Within DFT (HSE06), Li4NbO5 (P-1, no. 2) (start: HSE06) is found to have a HSE06 generalized Kohn–Sham gap underlying the G₀W₀ calculation of 2.22 eV.